DFT results

beta-silicon nitride [P6_3/m], substitutional B on the Si site (BSi), charge -1 by r2SCAN => distance from B to N (the nearest N) 1.60 Å, stretching force constant between B and N (the nearest N) 4.5 eV/Å², distance from B to N (the 2nd nearest N) 1.62 Å, stretching force constant between B and N (the 2nd nearest N) 3.8 eV/Å², distance from B to N (the 3rd to 4th nearest N) 1.63 Å, stretching force constant between B and N (the 3rd to 4th nearest N) 3.3 eV/Å²